According to r²SCAN+rVV10, wurtzite Al₀.₆₇Sc₀.₃₃N with 2.08% Zn and 2.08% Hf on the cation sublattice (zero stress, single Al₃₀Sc₁₆HfZnN₄₈ SQS, homogeneous polarization switching via the nonpolar h-BN-like phase) (remark: this method missed its lab check; real films switch at far lower fields) has an intrinsic coercive field from the path's steepest slope (forward) of 11.2 MV/cm and an intrinsic coercive field from the path's steepest slope (backward) of 10.3 MV/cm. At the DFT (LDA) level, polar orthorhombic (Pca21) HfO₂ with Ba on 3.12% of the cation sites and W on 3.12% of the cation sites (zero stress, single Hf₃₀BaWO₆₄ SQS, homogeneous polarization switching via the tetragonal phase) (remark: the same calculation in r2SCAN+rVV10 missed its lab check; the tetragonal structure is distorted; real films switch at far lower fields) shows an intrinsic coercive field from the path's steepest slope (forward) of 16.7 MV/cm and an intrinsic coercive field from the path's steepest slope (backward) of 17.5 MV/cm. According to DFT (LDA), La-doped polar orthorhombic HfO₂ (Pca2₁) with La on 6.25% of cation sites and charge-compensating vacancies on 1.56% of O sites ((111) film, -3% biaxial strain, Hf₃₀La₂O₆₃ SQS cell, homogeneous polarization switching via Pbcm with O crossing the cation planes) (remark: the same calculation in r2SCAN+rVV10 missed its lab check; real films switch at far lower fields) has an intrinsic coercive field from the path's steepest slope (forward) of 14.6 MV/cm and an intrinsic coercive field from the path's steepest slope (backward) of 16.7 MV/cm. According to DFT (LDA), polar orthorhombic (Pca21) HfO₂ with Mg on 6.25% of the cation sites and W on 6.25% of the cation sites (0 GPa, one Hf₂₈Mg₂W₂O₆₄ quasirandom supercell, spatially uniform +P to −P switching, cross-plane oxygen motion through Pbcm) (remark: the same calculation in r2SCAN+rVV10 missed its lab check; real films switch at far lower fields) has an intrinsic coercive field from the path's steepest slope (forward) of 18.0 MV/cm and an intrinsic coercive field from the path's steepest slope (backward) of 17.3 MV/cm. At the DFT-PBEsol level, polar orthorhombic (Pca21) HfO₂ with Al on 6.25% of the cation sites and W on 3.12% of the cation sites (zero stress, single Hf₂₉Al₂WO₆₄ SQS, homogeneous polarization switching via the tetragonal phase) (remark: the same calculation in r2SCAN+rVV10 missed its lab check; the tetragonal structure is distorted; real films switch at far lower fields) shows an intrinsic coercive field from the path's steepest slope (forward) of 10.4 MV/cm and an intrinsic coercive field from the path's steepest slope (backward) of 12.2 MV/cm. At the DFT (LDA) level, polar orthorhombic (Pca21) Hf0.5Zr0.5O2 with uncompensated vacancies on 3.12% of the O sites ((111) film at 0% biaxial strain, one quasi-random Hf16Zr16O62 cell, uniform polarization reversal with oxygen crossing the cation planes, through Pbcm) (remark: the same calculation in r2SCAN+rVV10 missed its lab check; real films switch at far lower fields) shows an intrinsic coercive field from the path's steepest slope (forward) of 15.1 MV/cm and an intrinsic coercive field from the path's steepest slope (backward) of 15.3 MV/cm. At the DFT (LDA) level, polar orthorhombic (Pca21) HfO2 with Er on 6.25% of the cation sites and compensating vacancies on 1.56% of the O sites ((111) film at -2% biaxial strain, one quasi-random Hf30Er2O63 cell, uniform polarization reversal through the tetragonal structure) (remark: the same calculation in r2SCAN+rVV10 missed its lab check; real films switch at far lower fields) shows an intrinsic coercive field from the path's steepest slope (forward) of 11.9 MV/cm and an intrinsic coercive field from the path's steepest slope (backward) of 10.4 MV/cm. According to DFT (LDA), polar orthorhombic (Pca21) Hf₀.₅Zr₀.₅O₂ with N on 3.12% of the anion sites and compensating vacancies on 1.56% of the O sites ((111) layer under equibiaxial strain of 0%, one Hf₁₆Zr₁₆O₆₁N₂ special quasi-random cell, domain-wall-free polarization reversal through the tetragonal phase) (remark: the same calculation in r2SCAN+rVV10 missed its lab check; real films switch at far lower fields) has an intrinsic coercive field from the path's steepest slope (forward) of 11.8 MV/cm and an intrinsic coercive field from the path's steepest slope (backward) of 8.6 MV/cm. At the DFT-r2SCAN level, polar orthorhombic (Pca21) ZrO2 with Zn on 3.12% of the cation sites and Mo on 3.12% of the cation sites (stress-free, one quasi-random Zr30ZnMoO64 cell, uniform polarization reversal through the tetragonal structure) (remark: the same calculation in r2SCAN+rVV10 missed its lab check; real films switch at far lower fields) shows an intrinsic coercive field from the path's steepest slope (forward) of 5.8 MV/cm and an intrinsic coercive field from the path's steepest slope (backward) of 6.2 MV/cm. According to DFT-PBEsol, wurtzite GaN with 8.33% Ca and 8.33% Zr on the cation sublattice ((0001) thin film, in-plane biaxial strain -2%, one Ga₄₀Ca₄Zr₄N₄₈ quasirandom supercell, homogeneous ferroelectric switching along the path through the planar h-BN-like configuration) (remark: the same calculation in r2SCAN+rVV10 missed its lab check; real films switch at far lower fields) has an intrinsic coercive field from the path's steepest slope (forward) of 41.5 MV/cm and an intrinsic coercive field from the path's steepest slope (backward) of 40.6 MV/cm. At the DFT-r2SCAN level, Sc-doped polar orthorhombic Hf₀.₅Zr₀.₅O₂ (Pca2₁) with Sc on 12.5% of cation sites and charge-compensating vacancies on 3.12% of O sites ((111) layer under equibiaxial strain of 0%, one Hf₁₄Zr₁₄Sc₄O₆₂ special quasi-random cell, domain-wall-free polarization reversal through the tetragonal phase) (remark: the same calculation in r2SCAN+rVV10 missed its lab check; real films switch at far lower fields) shows an intrinsic coercive field from the path's steepest slope (forward) of 6.7 MV/cm and an intrinsic coercive field from the path's steepest slope (backward) of 6.2 MV/cm. According to r²SCAN+rVV10, o-ZrO₂ (Pca2₁, polar) (film orientation (011), biaxial strain -1%, switching mode uniform, path via tetragonal) (remark: this method missed its lab check; real films switch at far lower fields) has an intrinsic coercive field from the path's steepest slope (forward) of 10.8 MV/cm and an intrinsic coercive field from the path's steepest slope (backward) of 10.7 MV/cm.